First-principles data

C$_5$Mo$_2$Si$_3$ (Cm), neutral Mo vacancy (VMo), vs. pure elements, 30 atoms/cell by r2SCAN+SOC (remark: doubtful: it includes the strain energy of another functional's geometry) => formation energy 2.27 eV